- Ca2Pd2Al in C2/c, no. 15, V_{Ca}^0: r²SCAN ΔM_tot per vacancy 0.00 Bohr magnetons
- GaAl2P3 in Cc, no. 9, V_{Al}^0: r²SCAN ΔM_tot per vacancy 3 Bohr magnetons